Relaxed structures from a DFT study of Ta(NMe2)5 adsorbed on hydroxylated wurtzite ZnO(10-10), with 3.0 terminal OH, 3.0 bridging OH and 3.0 H2O per nm²

They can include metastable forms and reference structures, such as a clean host or a free molecule. Learned potentials proposed many of the starting structures, and made any amorphous part.

A slab (C10H62N5O80TaZn64), relaxed in r2SCAN+rVV10 with the first 88 atoms held:
222
Lattice="12.9027 0 0 0 10.3924 0 0 0 38" pbc="T T F"
H 1.854 4.167 5.003
H 8.318 4.17 5.008
H 1.847 9.373 5
H 8.319 9.37 5.009
H 6.069 4.037 5.57
H 12.515 4.037 5.569
H 6.075 9.238 5.571
H 12.517 9.236 5.568
O 1.286 4.003 5.761
O 5.088 4.026 5.765
O 7.744 4.007 5.762
O 11.533 4.026 5.764
O 1.282 9.206 5.76
O 5.092 9.226 5.764
O 7.747 9.205 5.763
O 11.533 9.224 5.76
H 4.942 3.122 6.176
H 11.389 3.121 6.174
H 4.946 8.321 6.171
H 11.388 8.32 6.169
H 1.544 2.453 6.562
H 7.999 2.456 6.565
H 1.546 7.647 6.561
H 8.002 7.651 6.565
O 4.84 1.925 7.349
O 11.291 1.925 7.347
Zn 1.596 5.087 7.326
Zn 8.048 5.091 7.327
O 4.841 7.121 7.347
O 11.292 7.121 7.347
Zn 1.595 10.286 7.326
Zn 8.048 10.287 7.33
Zn 4.858 0.016 7.388
Zn 11.307 0.016 7.384
O 1.598 1.899 7.387
O 8.049 1.902 7.389
Zn 4.857 5.213 7.388
Zn 11.308 5.212 7.388
O 1.599 7.095 7.386
O 8.051 7.097 7.39
Zn 3.285 2.573 8.286
Zn 6.37 2.577 8.334
Zn 9.738 2.574 8.288
Zn 12.822 2.575 8.333
O 3.223 4.545 8.29
O 9.675 4.546 8.292
Zn 3.287 7.769 8.285
Zn 6.372 7.772 8.333
Zn 9.739 7.77 8.288
Zn 12.823 7.772 8.332
O 3.223 9.742 8.289
O 9.676 9.742 8.292
O 0.008 4.541 8.365
O 6.46 4.542 8.366
O 0.007 9.737 8.365
O 6.46 9.737 8.367
O 3.217 1.942 10.145
O 9.669 1.943 10.146
O 3.217 7.139 10.144
O 9.669 7.139 10.147
O 0 1.941 10.18
O 6.451 1.942 10.181
Zn 0.002 5.164 10.217
Zn 3.221 5.161 10.169
Zn 6.453 5.164 10.218
Zn 9.673 5.161 10.171
O 0 7.138 10.18
O 6.451 7.138 10.181
Zn 0.001 10.359 10.217
Zn 3.221 10.357 10.169
Zn 6.452 10.36 10.218
Zn 9.673 10.357 10.171
Zn 1.617 2.58 11.08
Zn 4.825 2.575 11.082
Zn 8.068 2.58 11.08
Zn 11.278 2.576 11.082
O 1.624 4.546 11.136
O 4.824 4.545 11.131
O 8.075 4.546 11.136
O 11.277 4.545 11.132
Zn 1.617 7.777 11.079
Zn 4.826 7.771 11.081
Zn 8.068 7.777 11.08
Zn 11.279 7.772 11.082
O 1.623 9.742 11.136
O 4.824 9.74 11.131
O 8.075 9.743 11.136
O 11.276 9.74 11.132
O 8.053 1.963 12.947
O 8.056 7.155 12.933
O 1.605 1.96 12.954
O 4.827 1.962 12.959
O 11.302 1.954 12.954
Zn 1.621 5.195 12.99
Zn 4.827 5.178 12.991
Zn 8.053 5.189 12.983
Zn 11.3 5.19 12.977
O 1.615 7.164 12.97
O 4.808 7.152 12.959
O 11.317 7.162 12.963
Zn 1.618 10.38 12.993
Zn 4.82 10.38 12.985
Zn 8.06 10.391 12.984
Zn 11.304 10.375 12.985
Zn 9.669 7.786 13.846
Zn 0.003 2.575 13.91
Zn 3.214 2.601 13.891
Zn 6.447 2.577 13.904
Zn 9.672 2.576 13.865
O 6.451 4.548 13.901
O 9.678 4.547 13.872
O 0.008 4.555 13.921
Zn 0.019 7.775 13.937
Zn 6.439 7.786 13.863
O 3.216 9.732 13.922
O 0.01 9.753 13.94
O 6.448 9.762 13.9
O 9.677 9.756 13.895
O 3.212 4.576 13.951
Zn 3.219 7.756 13.96
O 3.195 1.932 15.727
O 9.666 1.961 15.718
Zn 9.725 5.183 15.706
O 9.665 7.148 15.684
O 6.462 7.171 15.702
Zn 9.745 10.391 15.739
O 6.465 1.935 15.77
O 12.896 1.962 15.793
Zn 3.333 5.222 15.815
Zn 6.382 5.213 15.757
Zn 12.828 5.196 15.76
O 0.022 7.164 15.832
Zn 3.293 10.354 15.768
Zn 6.388 10.358 15.766
Zn 12.844 10.378 15.797
O 3.208 7.182 15.854
Zn 11.245 7.842 16.647
Zn 1.621 2.5 16.747
Zn 8.067 2.512 16.747
Zn 4.829 2.603 16.651
Zn 11.262 2.626 16.693
O 1.606 4.527 16.712
O 4.865 4.492 16.682
O 8.071 4.512 16.662
O 11.272 4.54 16.7
Zn 8.055 7.676 16.715
O 1.61 9.7 16.747
O 8.078 9.694 16.675
O 11.279 9.745 16.732
O 4.842 9.754 16.742
Zn 4.902 7.833 16.822
Zn 1.632 7.685 16.881
H 8.12 5.098 17.474
H 8.12 10.234 17.505
H 1.564 4.993 17.571
H 1.654 10.279 17.551
H 11.076 5.675 17.744
H 4.738 0.542 17.89
H 11.178 0.546 17.911
H 5.174 5.857 17.966
O 10.961 6.577 18.211
O 8.393 1.44 18.32
O 11.034 1.447 18.329
O 4.61 1.452 18.313
O 8.319 6.596 18.29
O 1.899 1.476 18.359
O 5.184 6.751 18.356
H 3.642 1.485 18.531
H 10.046 1.462 18.511
H 9.991 6.613 18.457
H 0.325 6.684 18.588
O 1.296 6.715 18.609
H 7.527 6.678 18.838
H 1.264 1.637 19.064
H 7.813 1.598 19.069
H 3.682 8.233 19.114
H 0.142 3.74 19.192
H 2.71 4.234 19.172
H 4.483 4.271 19.245
H 3.021 9.871 19.281
H 11.377 8.695 19.385
H 3.915 6.382 19.47
H 0.181 9.163 19.485
H 12.047 5.165 19.557
C 3.565 4.45 19.811
C 3.401 9.001 19.831
C 12.599 4.343 20.005
C 12.225 8.825 20.068
N 3.522 5.851 20.281
H 4.323 9.33 20.338
H 11.879 3.686 20.513
H 3.541 3.77 20.659
H 10.488 7.04 20.768
N 12.523 7.59 20.772
N 2.401 8.529 20.763
H 11.95 9.626 20.77
N 0.706 4.828 20.929
H 5.528 5.645 20.92
Ta 1.437 6.743 20.888
H 1.593 0.067 21.021
H 1.572 2.902 21.067
C 4.576 6.027 21.3
H 4.693 7.085 21.521
C 11.337 7.116 21.46
C 1.992 9.631 21.621
C 1.197 3.71 21.71
H 11.506 6.134 21.898
H 4.306 5.494 22.213
H 2.845 10.031 22.189
H 0.389 3.276 22.318
H 11.047 7.807 22.265
H 1.224 9.316 22.328
H 2.002 4.017 22.377
N 1.719 6.638 22.88
H 3.389 7.915 23.018
H 0.049 5.415 23.287
C 2.726 7.342 23.658
C 0.82 5.972 23.811
H 3.332 6.634 24.241
H 2.256 8.027 24.377
H 1.368 5.277 24.463
H 0.331 6.709 24.463

A slab (C10H62N5O80TaZn64), relaxed in r2SCAN+rVV10 with the first 88 atoms held:
222
Lattice="12.9027 0 0 0 10.3924 0 0 0 38" pbc="T T F"
H 1.854 4.167 5.003
H 8.318 4.17 5.008
H 1.847 9.373 5
H 8.319 9.37 5.009
H 6.069 4.037 5.57
H 12.515 4.037 5.569
H 6.075 9.238 5.571
H 12.517 9.236 5.568
O 1.286 4.003 5.761
O 5.088 4.026 5.765
O 7.744 4.007 5.762
O 11.533 4.026 5.764
O 1.282 9.206 5.76
O 5.092 9.226 5.764
O 7.747 9.205 5.763
O 11.533 9.224 5.76
H 4.942 3.122 6.176
H 11.389 3.121 6.174
H 4.946 8.321 6.171
H 11.388 8.32 6.169
H 1.544 2.453 6.562
H 7.999 2.456 6.565
H 1.546 7.647 6.561
H 8.002 7.651 6.565
O 4.84 1.925 7.349
O 11.291 1.925 7.347
Zn 1.596 5.087 7.326
Zn 8.048 5.091 7.327
O 4.841 7.121 7.347
O 11.292 7.121 7.347
Zn 1.595 10.286 7.326
Zn 8.048 10.287 7.33
Zn 4.858 0.016 7.388
Zn 11.307 0.016 7.384
O 1.598 1.899 7.387
O 8.049 1.902 7.389
Zn 4.857 5.213 7.388
Zn 11.308 5.212 7.388
O 1.599 7.095 7.386
O 8.051 7.097 7.39
Zn 3.285 2.573 8.286
Zn 6.37 2.577 8.334
Zn 9.738 2.574 8.288
Zn 12.822 2.575 8.333
O 3.223 4.545 8.29
O 9.675 4.546 8.292
Zn 3.287 7.769 8.285
Zn 6.372 7.772 8.333
Zn 9.739 7.77 8.288
Zn 12.823 7.772 8.332
O 3.223 9.742 8.289
O 9.676 9.742 8.292
O 0.008 4.541 8.365
O 6.46 4.542 8.366
O 0.007 9.737 8.365
O 6.46 9.737 8.367
O 3.217 1.942 10.145
O 9.669 1.943 10.146
O 3.217 7.139 10.144
O 9.669 7.139 10.147
O 0 1.941 10.18
O 6.451 1.942 10.181
Zn 0.002 5.164 10.217
Zn 3.221 5.161 10.169
Zn 6.453 5.164 10.218
Zn 9.673 5.161 10.171
O 0 7.138 10.18
O 6.451 7.138 10.181
Zn 0.001 10.359 10.217
Zn 3.221 10.357 10.169
Zn 6.452 10.36 10.218
Zn 9.673 10.357 10.171
Zn 1.617 2.58 11.08
Zn 4.825 2.575 11.082
Zn 8.068 2.58 11.08
Zn 11.278 2.576 11.082
O 1.624 4.546 11.136
O 4.824 4.545 11.131
O 8.075 4.546 11.136
O 11.277 4.545 11.132
Zn 1.617 7.777 11.079
Zn 4.826 7.771 11.081
Zn 8.068 7.777 11.08
Zn 11.279 7.772 11.082
O 1.623 9.742 11.136
O 4.824 9.74 11.131
O 8.075 9.743 11.136
O 11.276 9.74 11.132
O 8.049 7.16 12.949
O 1.593 1.963 12.954
O 4.837 1.961 12.958
O 8.049 1.964 12.954
O 11.296 1.96 12.959
Zn 1.601 5.189 12.99
Zn 4.835 5.183 12.983
Zn 8.06 5.191 12.986
Zn 11.295 5.184 12.985
O 1.591 7.158 12.95
O 4.836 7.156 12.953
O 11.295 7.157 12.958
Zn 1.603 10.387 12.99
Zn 4.836 10.381 12.983
Zn 8.059 10.388 12.989
Zn 11.295 10.38 12.986
Zn 3.211 2.58 13.883
Zn 6.446 2.579 13.914
Zn 9.67 2.582 13.877
Zn 12.9 2.579 13.927
O -0.001 4.558 13.937
O 3.217 4.553 13.898
O 6.452 4.556 13.916
O 9.672 4.554 13.899
Zn 3.21 7.782 13.87
Zn 6.446 7.781 13.902
Zn 9.667 7.783 13.87
Zn 12.9 7.774 13.925
O 0.001 9.754 13.936
O 3.218 9.755 13.905
O 6.45 9.758 13.925
O 9.672 9.755 13.904
O 3.2 1.959 15.734
O 9.662 1.963 15.728
Zn 3.283 5.191 15.742
Zn 9.745 5.192 15.741
O 3.201 7.156 15.714
O 9.65 7.157 15.715
Zn 9.75 10.391 15.75
O 6.441 1.967 15.793
O 12.899 1.963 15.806
Zn 6.384 5.191 15.768
Zn 12.836 5.185 15.8
O 6.441 7.163 15.774
O 12.895 7.16 15.803
Zn 3.29 10.388 15.753
Zn 6.378 10.388 15.784
Zn 12.836 10.382 15.797
Zn 4.808 2.629 16.703
Zn 11.266 2.63 16.712
O 1.617 4.51 16.698
O 4.832 4.537 16.706
O 8.064 4.516 16.686
O 11.273 4.54 16.734
Zn 8.06 7.709 16.745
Zn 4.808 7.84 16.674
Zn 11.257 7.833 16.692
O 1.619 9.701 16.702
O 4.828 9.745 16.736
O 8.066 9.715 16.689
O 11.279 9.741 16.74
Zn 1.618 2.51 16.788
Zn 8.069 2.51 16.759
Zn 1.623 7.692 16.782
H 1.678 5.089 17.515
H 8.102 5.072 17.509
H 1.664 10.248 17.53
H 8.115 10.267 17.515
H 4.747 5.708 17.812
H 4.725 0.545 17.919
H 11.18 0.543 17.927
H 11.125 5.722 17.867
O 4.583 1.448 18.333
O 8.373 1.43 18.328
O 11.031 1.447 18.337
O 1.94 6.567 18.313
O 4.623 6.611 18.252
O 8.334 6.625 18.318
O 10.968 6.628 18.281
O 1.926 1.42 18.35
H 3.602 1.461 18.535
H 10.049 1.459 18.526
H 3.656 6.614 18.502
H 9.984 6.643 18.474
H 1.347 1.585 19.1
H 7.794 1.591 19.077
H 1.337 6.729 19.056
H 7.755 6.793 19.065
H 0.079 8.757 19.19
H 0.371 3.916 19.472
H 4.548 4.402 19.517
H 2.796 4.209 19.68
H 12.584 5.534 19.723
H 1.747 8.971 19.773
C 0.716 8.813 20.091
C 3.729 4.277 20.239
C 12.861 4.612 20.227
H 4.169 9.257 20.152
H 4.782 7.605 20.333
H 11.417 7.46 20.509
H 11.943 4.139 20.607
H 0.382 9.705 20.643
H 3.905 3.317 20.745
N 0.596 7.615 20.9
C 4.42 8.469 20.882
H 5.787 5.685 21.064
N 3.694 5.374 21.188
H 1.524 2.828 21.286
N 0.907 4.858 21.288
C 12.118 7.482 21.352
H 5.238 8.87 21.501
Ta 2.079 6.473 21.75
N 3.275 8.123 21.695
H 2.636 10.146 21.73
C 4.998 5.505 21.811
H 11.982 6.567 21.927
C 1.184 3.61 21.981
H 11.844 8.334 21.993
H 5.267 4.582 22.345
C 2.822 9.306 22.413
H 0.279 3.229 22.475
H 5.016 6.329 22.524
H 1.959 3.741 22.738
H 1.903 9.106 22.966
H 3.588 9.639 23.129
H 12.873 5.488 23.703
N 1.862 6.407 23.721
H 3.712 7.299 24.169
C 0.705 5.864 24.412
C 2.861 6.851 24.678
H 0.226 6.632 25.034
H 0.996 5.038 25.076
H 3.222 6.01 25.287
H 2.439 7.597 25.366

A slab (C10H62N5O80TaZn64), relaxed in r2SCAN+rVV10 with the first 88 atoms held:
222
Lattice="12.9027 0 0 0 10.3924 0 0 0 38" pbc="T T F"
H 1.854 4.167 5.003
H 8.318 4.17 5.008
H 1.847 9.373 5
H 8.319 9.37 5.009
H 6.069 4.037 5.57
H 12.515 4.037 5.569
H 6.075 9.238 5.571
H 12.517 9.236 5.568
O 1.286 4.003 5.761
O 5.088 4.026 5.765
O 7.744 4.007 5.762
O 11.533 4.026 5.764
O 1.282 9.206 5.76
O 5.092 9.226 5.764
O 7.747 9.205 5.763
O 11.533 9.224 5.76
H 4.942 3.122 6.176
H 11.389 3.121 6.174
H 4.946 8.321 6.171
H 11.388 8.32 6.169
H 1.544 2.453 6.562
H 7.999 2.456 6.565
H 1.546 7.647 6.561
H 8.002 7.651 6.565
O 4.84 1.925 7.349
O 11.291 1.925 7.347
Zn 1.596 5.087 7.326
Zn 8.048 5.091 7.327
O 4.841 7.121 7.347
O 11.292 7.121 7.347
Zn 1.595 10.286 7.326
Zn 8.048 10.287 7.33
Zn 4.858 0.016 7.388
Zn 11.307 0.016 7.384
O 1.598 1.899 7.387
O 8.049 1.902 7.389
Zn 4.857 5.213 7.388
Zn 11.308 5.212 7.388
O 1.599 7.095 7.386
O 8.051 7.097 7.39
Zn 3.285 2.573 8.286
Zn 6.37 2.577 8.334
Zn 9.738 2.574 8.288
Zn 12.822 2.575 8.333
O 3.223 4.545 8.29
O 9.675 4.546 8.292
Zn 3.287 7.769 8.285
Zn 6.372 7.772 8.333
Zn 9.739 7.77 8.288
Zn 12.823 7.772 8.332
O 3.223 9.742 8.289
O 9.676 9.742 8.292
O 0.008 4.541 8.365
O 6.46 4.542 8.366
O 0.007 9.737 8.365
O 6.46 9.737 8.367
O 3.217 1.942 10.145
O 9.669 1.943 10.146
O 3.217 7.139 10.144
O 9.669 7.139 10.147
O 0 1.941 10.18
O 6.451 1.942 10.181
Zn 0.002 5.164 10.217
Zn 3.221 5.161 10.169
Zn 6.453 5.164 10.218
Zn 9.673 5.161 10.171
O 0 7.138 10.18
O 6.451 7.138 10.181
Zn 0.001 10.359 10.217
Zn 3.221 10.357 10.169
Zn 6.452 10.36 10.218
Zn 9.673 10.357 10.171
Zn 1.617 2.58 11.08
Zn 4.825 2.575 11.082
Zn 8.068 2.58 11.08
Zn 11.278 2.576 11.082
O 1.624 4.546 11.136
O 4.824 4.545 11.131
O 8.075 4.546 11.136
O 11.277 4.545 11.132
Zn 1.617 7.777 11.079
Zn 4.826 7.771 11.081
Zn 8.068 7.777 11.08
Zn 11.279 7.772 11.082
O 1.623 9.742 11.136
O 4.824 9.74 11.131
O 8.075 9.743 11.136
O 11.276 9.74 11.132
O 8.052 1.962 12.946
O 8.046 7.159 12.941
O 1.607 1.961 12.952
O 4.835 1.959 12.956
O 11.296 1.958 12.953
Zn 1.624 5.199 12.986
Zn 4.836 5.181 12.989
Zn 8.051 5.192 12.984
Zn 11.294 5.194 12.974
O 1.614 7.166 12.967
O 4.811 7.155 12.967
O 11.305 7.165 12.962
Zn 1.621 10.382 12.992
Zn 4.825 10.377 12.987
Zn 8.054 10.389 12.985
Zn 11.295 10.379 12.982
Zn 0.002 2.58 13.897
Zn 3.221 2.599 13.882
Zn 6.449 2.579 13.907
Zn 9.668 2.584 13.863
O 0.007 4.558 13.908
O 3.218 4.575 13.935
O 6.455 4.553 13.917
O 9.675 4.555 13.88
Zn 0.014 7.785 13.92
Zn 6.435 7.778 13.897
Zn 9.66 7.788 13.854
O 3.218 9.731 13.918
O 0.005 9.761 13.931
O 6.448 9.754 13.909
O 9.672 9.759 13.898
Zn 3.215 7.758 13.962
Zn 9.736 0.009 15.74
O 3.208 1.914 15.709
O 9.665 1.972 15.715
Zn 9.727 5.196 15.714
Zn 12.829 5.209 15.74
O 9.658 7.158 15.698
Zn 12.83 0.001 15.784
O 6.472 1.925 15.768
O 12.893 1.977 15.782
Zn 3.351 5.242 15.788
Zn 6.38 5.213 15.78
O 0.004 7.172 15.808
O 6.455 7.172 15.75
Zn 3.303 10.335 15.771
Zn 6.383 10.345 15.777
O 3.174 7.192 15.859
Zn 4.832 2.594 16.639
Zn 11.242 7.857 16.64
Zn 1.633 2.495 16.713
Zn 8.066 2.511 16.747
Zn 11.263 2.652 16.678
O 1.624 4.53 16.663
O 4.854 4.478 16.671
O 8.075 4.516 16.679
O 11.28 4.564 16.698
Zn 8.057 7.681 16.748
O 1.593 9.72 16.722
O 8.079 9.698 16.69
O 11.272 9.76 16.73
O 4.845 9.728 16.751
Zn 1.59 7.704 16.874
Zn 4.88 7.804 16.881
H 1.617 4.957 17.536
H 8.14 5.082 17.497
H 8.122 10.245 17.515
H 1.642 10.283 17.534
H 11.151 5.696 17.772
H 4.753 0.547 17.901
H 11.177 0.587 17.899
H 5.021 5.78 18.008
O 11.06 6.601 18.241
O 1.935 1.511 18.338
O 4.63 1.461 18.308
O 8.397 1.45 18.326
O 11.033 1.488 18.315
O 8.41 6.622 18.322
O 4.974 6.673 18.395
H 3.658 1.506 18.517
H 10.045 1.498 18.503
H 10.095 6.638 18.504
H 0.13 6.759 18.545
O 1.096 6.857 18.641
H 3.186 8.211 18.697
H 0.316 4.629 18.785
H 7.69 6.702 18.958
H 7.815 1.611 19.073
H 1.321 1.694 19.055
H 3.091 9.944 19.069
H 2.591 4.295 19.337
H 11.554 9.359 19.31
C 3.269 8.951 19.492
H 11.748 4.103 19.588
H 3.623 6.398 19.566
C 12.825 4.271 19.731
H 0.327 9.793 19.703
H 4.317 8.921 19.831
H 0.361 3.281 19.939
H 4.273 4.2 19.882
C 12.279 9.47 20.127
C 3.266 4.528 20.16
N 3.242 5.974 20.44
H 10.414 7.649 20.55
N 2.333 8.678 20.551
N 0.172 5.199 20.813
Ta 1.143 7.045 20.835
N 12.433 8.207 20.827
H 11.896 10.256 20.792
H 5.281 6.199 20.935
H 2.312 0.336 21.042
H 2.933 3.965 21.035
C 4.305 6.304 21.416
C 11.145 7.787 21.356
C 2.404 9.746 21.53
H 11.391 4.371 21.776
H 4.179 7.332 21.755
H 11.23 6.853 21.905
C 12.445 4.608 21.987
H 10.745 8.555 22.033
H 3.369 9.747 22.062
H 0.022 3.657 22.27
H 4.253 5.636 22.273
H 1.611 9.666 22.272
H 12.474 5.275 22.844
N 1.242 6.951 22.834
H 2.234 5.094 22.872
H 0.062 8.63 23.279
C 1.925 5.888 23.551
C 0.634 7.859 23.789
H 2.811 6.265 24.077
H 1.264 5.44 24.305
H 1.394 8.343 24.419
H 12.86 7.312 24.463

A slab (C10H62N5O80TaZn64), relaxed in r2SCAN+rVV10 with the first 88 atoms held:
222
Lattice="12.9027 0 0 0 10.3924 0 0 0 38" pbc="T T F"
H 1.854 4.167 5.003
H 8.318 4.17 5.008
H 1.847 9.373 5
H 8.319 9.37 5.009
H 6.069 4.037 5.57
H 12.515 4.037 5.569
H 6.075 9.238 5.571
H 12.517 9.236 5.568
O 1.286 4.003 5.761
O 5.088 4.026 5.765
O 7.744 4.007 5.762
O 11.533 4.026 5.764
O 1.282 9.206 5.76
O 5.092 9.226 5.764
O 7.747 9.205 5.763
O 11.533 9.224 5.76
H 4.942 3.122 6.176
H 11.389 3.121 6.174
H 4.946 8.321 6.171
H 11.388 8.32 6.169
H 1.544 2.453 6.562
H 7.999 2.456 6.565
H 1.546 7.647 6.561
H 8.002 7.651 6.565
O 4.84 1.925 7.349
O 11.291 1.925 7.347
Zn 1.596 5.087 7.326
Zn 8.048 5.091 7.327
O 4.841 7.121 7.347
O 11.292 7.121 7.347
Zn 1.595 10.286 7.326
Zn 8.048 10.287 7.33
Zn 4.858 0.016 7.388
Zn 11.307 0.016 7.384
O 1.598 1.899 7.387
O 8.049 1.902 7.389
Zn 4.857 5.213 7.388
Zn 11.308 5.212 7.388
O 1.599 7.095 7.386
O 8.051 7.097 7.39
Zn 3.285 2.573 8.286
Zn 6.37 2.577 8.334
Zn 9.738 2.574 8.288
Zn 12.822 2.575 8.333
O 3.223 4.545 8.29
O 9.675 4.546 8.292
Zn 3.287 7.769 8.285
Zn 6.372 7.772 8.333
Zn 9.739 7.77 8.288
Zn 12.823 7.772 8.332
O 3.223 9.742 8.289
O 9.676 9.742 8.292
O 0.008 4.541 8.365
O 6.46 4.542 8.366
O 0.007 9.737 8.365
O 6.46 9.737 8.367
O 3.217 1.942 10.145
O 9.669 1.943 10.146
O 3.217 7.139 10.144
O 9.669 7.139 10.147
O 0 1.941 10.18
O 6.451 1.942 10.181
Zn 0.002 5.164 10.217
Zn 3.221 5.161 10.169
Zn 6.453 5.164 10.218
Zn 9.673 5.161 10.171
O 0 7.138 10.18
O 6.451 7.138 10.181
Zn 0.001 10.359 10.217
Zn 3.221 10.357 10.169
Zn 6.452 10.36 10.218
Zn 9.673 10.357 10.171
Zn 1.617 2.58 11.08
Zn 4.825 2.575 11.082
Zn 8.068 2.58 11.08
Zn 11.278 2.576 11.082
O 1.624 4.546 11.136
O 4.824 4.545 11.131
O 8.075 4.546 11.136
O 11.277 4.545 11.132
Zn 1.617 7.777 11.079
Zn 4.826 7.771 11.081
Zn 8.068 7.777 11.08
Zn 11.279 7.772 11.082
O 1.623 9.742 11.136
O 4.824 9.74 11.131
O 8.075 9.743 11.136
O 11.276 9.74 11.132
O 8.054 1.961 12.949
O 8.048 7.16 12.945
O 1.599 1.96 12.953
O 4.834 1.957 12.955
O 11.299 1.958 12.956
Zn 1.607 5.192 12.987
Zn 4.829 5.184 12.983
Zn 8.063 5.193 12.979
Zn 11.3 5.185 12.983
O 1.606 7.161 12.961
O 4.82 7.157 12.965
O 11.305 7.158 12.959
Zn 1.613 10.381 12.993
Zn 4.828 10.376 12.986
Zn 8.06 10.387 12.986
Zn 11.299 10.378 12.985
Zn 0 2.575 13.92
Zn 3.215 2.586 13.881
Zn 6.449 2.572 13.903
Zn 9.673 2.579 13.874
O 6.454 4.548 13.894
O 0.006 4.555 13.932
O 3.213 4.562 13.918
O 9.675 4.551 13.884
Zn 0.008 7.776 13.931
Zn 3.208 7.768 13.926
Zn 6.442 7.782 13.895
Zn 9.669 7.785 13.858
O 3.219 9.741 13.918
O 0.005 9.754 13.933
O 6.45 9.757 13.915
O 9.675 9.756 13.899
Zn 9.749 0 15.745
O 3.207 1.946 15.724
O 9.666 1.963 15.724
Zn 6.406 5.192 15.739
Zn 9.738 5.19 15.722
O 9.654 7.154 15.7
O 6.458 1.952 15.776
O 12.899 1.964 15.801
Zn 3.29 5.198 15.766
Zn 12.833 5.189 15.787
O 0.01 7.157 15.809
O 3.193 7.161 15.803
O 6.446 7.161 15.759
Zn 3.292 10.37 15.767
Zn 6.387 10.374 15.777
Zn 12.844 10.38 15.795
Zn 4.825 2.607 16.678
Zn 11.267 2.628 16.716
O 1.623 4.522 16.715
O 4.852 4.51 16.66
O 8.068 4.513 16.676
O 11.268 4.539 16.709
Zn 8.063 7.696 16.739
Zn 4.835 7.829 16.733
Zn 11.257 7.84 16.663
O 1.614 9.69 16.707
O 4.842 9.736 16.738
O 8.072 9.704 16.685
O 11.281 9.742 16.727
Zn 1.623 2.503 16.762
Zn 8.072 2.507 16.757
Zn 1.618 7.676 16.859
H 8.117 5.08 17.494
H 1.668 10.253 17.525
H 8.117 10.256 17.511
H 1.602 4.999 17.576
H 4.923 5.619 17.741
H 11.11 5.717 17.806
H 4.758 0.545 17.92
H 11.172 0.535 17.92
O 4.948 6.517 18.218
O 10.996 6.622 18.245
O 1.959 1.418 18.316
O 8.367 1.422 18.321
O 11.021 1.438 18.329
O 4.62 1.455 18.322
O 8.374 6.613 18.304
H 10.038 1.448 18.519
H 3.64 1.473 18.521
O 1.456 6.69 18.547
H 10.018 6.654 18.471
H 0.51 6.768 18.749
H 3.26 8.268 18.714
H 0.347 3.425 18.872
H 4.353 6.399 19.023
H 7.751 6.741 19.024
H 1.383 1.585 19.069
H 7.792 1.585 19.073
H 12.523 5.026 19.076
H 2.922 9.889 19.331
H 3.37 3.89 19.538
C 0.019 4.174 19.618
H 5.102 4.29 19.554
C 3.34 8.909 19.591
H 4.414 9.065 19.793
H 11.604 8.542 19.923
C 4.172 4.319 20.142
H 0.381 9.096 20.105
H 12.08 3.704 20.152
N 1.068 4.561 20.523
N 3.838 5.68 20.545
H 5.87 6.304 20.541
C 12.468 8.571 20.604
N 2.659 8.322 20.714
H 1.775 2.574 20.777
H 10.94 6.401 20.782
Ta 1.867 6.444 20.876
H 4.336 3.658 21.007
N 12.877 7.231 20.982
C 4.998 6.269 21.211
C 1.402 3.43 21.362
C 11.737 6.516 21.529
H 4.769 7.282 21.543
H 12.159 9.165 21.48
H 2.105 10.209 21.497
C 2.618 9.284 21.799
H 0.519 3.077 21.919
H 12.035 5.527 21.877
H 2.177 3.675 22.084
H 5.306 5.683 22.086
H 3.634 9.572 22.112
H 11.303 7.061 22.381
H 2.101 8.882 22.667
H 3.615 4.917 22.927
N 1.998 6.273 22.869
H 0.397 7.554 23.348
C 2.979 5.487 23.598
C 1.105 6.89 23.836
H 3.621 6.13 24.216
H 2.478 4.782 24.277
H 0.544 6.129 24.396
H 1.677 7.472 24.573
